vdW-DF-C09 predicts that LuGaB₂O₅N [P1] (near configuration) (remark: doubtful: it includes the strain energy of another functional's geometry) has a pair binding energy (negative = bound) of -0.033 eV.
HISS predicts that Na8SbSe7 [Cm] (middle pair) (remark: doubtful: it includes the strain energy of another functional's geometry) has a pair binding energy (negative = bound) of -1.027 eV.
r2SCAN+D3(BJ) predicts that Ir₄SeO₇ [P1] (pair in the far arrangement) (remark: doubtful: it includes the strain energy of another functional's geometry) has a pair binding energy (negative = bound) of -0.848 eV.
PET-OMat-S (machine-learned potential) predicts that Co₁₇Sb [C2/m] (mid pair) has a pair binding energy (negative = bound) of -0.120 eV.